Simulation summary

compound; space group; system; theory; remark; result
Al2O3 on the As-terminated In0.5Ga0.5As(001) surface; -; "As on Ga's site with added H (charge +1; 8.8 Å into the In0.5Ga0.5As from the interface; nearest its centre are As at 1.0 Å, H at 1.0 Å and As at 2.5 Å) in a stack"; PBEsol on HSE06 geometries; "atoms' shifts narrowly missed their lab check; one small model of the interface; the alloy is an ordered stand-in"; "initial-state Ga 2p binding-energy shift caused by the defect (one atom 4.1 Å from the defect's centre) 0.27 eV; initial-state Ga 2p binding-energy shift caused by the defect (one atom 4.2 Å from the defect's centre) 0.25 eV; initial-state In 3d binding-energy shift caused by the defect (one atom 4.3 Å from the defect's centre) 0.27 eV; initial-state In 3d binding-energy shift caused by the defect (one atom 4.4 Å from the defect's centre) 0.28 eV; initial-state As 3d binding-energy shift caused by the defect (one atom 4.4 Å from the defect's centre) 0.21 eV; initial-state As 3d binding-energy shift caused by the defect (mean over 3 atoms 4.5 Å from the defect's centre) 0.21 eV"
acid ionization [Sn(C6H4O2)(OH)2(H2O)2](aq) ⇌ H⁺(aq) + [Sn(C6H4O2)(OH)3(H2O)]⁻(aq); -; ligand, in any protonation state: catecholate; LC-ωPBE-D3(BJ)/SMD//B3LYP-D4 with no outer waters and a literature proton hydration energy; "the same calculation in ωB97M-V/SMD missed its lab check; the method's mean absolute error on like measurements is 4.1 log units"; pKa at 25 °C 3.5
INT1 for the aqueous OH⁻ cleavage of Si-Si in Si(SiH3)F2-SiH3 (cluster model of silicon); -; "no further explicit waters, etchant at 1 mol/L, associative path; at this point: adduct"; ωB97M-V/SMD//B3LYP-D4; -; "Si-Si Wiberg bond order (bond to the leaving group) 0.90; intrinsic atomic orbital charge on the central Si 1.22 e; intrinsic atomic orbital charge on the leaving Si 0.28 e; Si-O Wiberg bond order (new bond) 0.69"
bare Ir(111) substrate; -; ordered monolayer of the thiol C6HF5S (R-SH → RS* + ½ H2, R = pentafluorophenyl); r²SCAN+rVV10 on rev-vdW-DF2 geometries; "this kind of calculation missed its lab check; at one density or more, a ring has leant over, and binds through its carbons"; packing density with the lowest energy per molecule (out of 2.62, 3.14 and 3.93) 2.62 molecules/nm²
SiO2 (amorphous, OH coverage 4.1 nm⁻²); -; "reaction (O)2GaMe* + H2O → (O)2Ga(OH)* + CH4 (co-reactant's ligand exchange; following O-H* + GaMe3 → O-GaMe2* + CH4 and then O-H* + O-GaMe2* → (O)2GaMe* + CH4; the grafted Ga is bonded to two O of the surface), A_cell = 1.45 nm²"; r²SCAN+rVV10; "this method missed its lab check on barriers; one patch of a glass that a learned potential made"; "activation barrier (from the adsorbed state) 1.68 eV; transition-state energy (relative to the separated reactants) 0.59 eV; reverse barrier (from the adsorbed products) 1.38 eV"
V_O defect in the interface region of a-La2O3 on a-HfO2; -; site in the amorphous La2O3 film, 3.5 Å off interface 1, CN = 4 (La); HSE06; one site in one model; "net spin moment (charge state +1) 1 μB; shortest distance across the vacancy, La-La (charge state +1) 3.65 Å; largest Hirshfeld spin of one atom, on La (charge state +1) 0.30 μB"
zinc-blende InP; F-43m; Se on P's site next to a vacancy of In, charge -1, spin 1/2, about Cs symmetry, nucleus: P with 4 In at 2.56 to 2.57 Å, 4.05 Å from the atom with the most spin; HSE06; the isotropic part lacks core polarization; "isotropic ³¹P hyperfine coupling a 31.1 MHz; axial ³¹P hyperfine coupling b (A∥ = a + 2b) 14.3 MHz"
distorted cubic TaN(100) without adsorbates; -; "Ge atom (in Cl2Ge; bonded to 2 Cl, and to Ta of the surface) of reacted GeCl4 (split into Cl2Ge (on Ta) and 2 × Cl (on Ta)), surface coverage 0.65 nm⁻²"; r²SCAN ΔSCF on r²SCAN+rVV10 geometries; "its lab check passed, but had no case like this; the thin slab distorts; the surface is metastable, as it has a lower form; the slab is probably too thin, so it may be 0.4 eV off; a 3p hole stands in for the 3d one; other products may be lower"; core-level Ge 3d5/2 binding energy (from the Fermi level, calibrated to one measured line) 29.50 eV